We ran r²SCAN on zinc thioaluminate [I-4] and found that its density ρ is 2.82 g/cm^3, its energy relative to competing phases is -23 meV per atom and its cohesive energy is 4.12 eV/atom. Experiment gives ZnAl2S4 (β', P63mc) a density of 2.63 g/cm³ (298 K).